Simulation summary

amorphous In-Ga-Zn-O (In:Ga:Zn = 2:1:2), O atom (bonded to 3 In and 1 Zn; 3.22 Å from the defect) at an O vacancy (charge +2; the missing O was bonded to 1 In and 2 Ga; nearest metals Ga at 2.6 Å, In at 2.7 Å, Ga at 2.8 Å, Zn at 3.3 Å and Ga at 3.3 Å) / LAK on r2SCAN geometries (remark: such values missed their lab check; a learned potential made the glass) / ¹⁷O C_Q: 2.87 MHz
amorphous In2O3 (a-In2O3), O atom (bonded to 4 In; 3.29 Å from the defect) at an O vacancy holding two H (charge 0; as two H on metals; the missing O was bonded to 4 In; nearest metals In at 2.0 Å, In at 2.1 Å, In at 2.9 Å, In at 3.2 Å and In at 3.6 Å) / LAK on r2SCAN geometries (remark: such values missed their lab check; a learned potential made the glass; the structure isn't a minimum in HSE06) / ¹⁷O C_Q: 2.60 MHz